Computed values

| Compound | Symmetry | Functional | Result |
|---|---|---|---|
| trigonal SrGeV2O8 | P-3 | r²SCAN | shortest V–O bond length 1.64 Å; shortest Ge–O bond length 1.87 Å; shortest Sr–O bond length 2.69 Å |
| tetragonal YSc14Zr | P4/mmm | r²SCAN | total magnetic moment per atom 0.0 μB/atom |
| triclinic GaSe2 | P-1 | r2SCAN+rVV10 | elastic tensor component C11 80.5 GPa; elastic tensor component C12 18.0 GPa; elastic tensor component C13 10.0 GPa; elastic tensor component C22 31.0 GPa; elastic tensor component C23 21.5 GPa; elastic tensor component C33 45.8 GPa |
| hexagonal Sr2Au3In6 | P-62m | r²SCAN | average partial charge on strontium by Bader partitioning 1.46 e; average partial charge on gold by Bader partitioning -1.22 e; average partial charge on indium by Bader partitioning 0.13 e |
| tetragonal TiV5Sb2 | P-4m2 | r²SCAN | V/N 15 Å³ per atom |
| monoclinic Cs4SnO4 | P21/c | r2SCAN+rVV10 | splitting of the top two valence bands 0.00 eV |
| rhombohedral Mg2NCl | R-3m | r²SCAN | splitting of the top two valence bands 0.00 eV |
| tetragonal Sc4Mg3Au | P4/mmm | r²SCAN | unscreened intraband plasma energy 3.55 eV; smallest eigenvalue of the unscreened plasma frequency tensor 3.16 eV; lowest plasmon energy 12.02 eV; plasmonic quality factor −ε1/ε2 at 633 nm 0.19; solar absorptance at zero transmittance 43 %; T_lum (film thickness 10 nm) 31 % |
| tetragonal Rb2AlHF4 | P4/mmm | r²SCAN | splitting of the top two valence bands 1.68 eV |
| triclinic C26H32Cl2MnN4O2 | P-1 | r2SCAN+rVV10 | energy above the convex hull 123 meV atom⁻¹; cohesive energy Ec 4.80 eV atom⁻¹; ρ_calc 1.54 g/cm^3 |
| orthorhombic YbAcS3 | Cmcm | r²SCAN | shortest Yb–S bond length 2.62 Å; shortest Ac–S bond length 2.96 Å |
| monoclinic Tl3UF7 | Cm | r2SCAN+U shifted to the HSE06 gap | refractive index nearly perpendicular to (100) at a wavelength of 589 nm 1.73; refractive index for 589 nm light polarised at an angle of 12° to the b-axis 1.76; index of refraction at 589 nm for light polarized 12° from the c-axis 1.78 |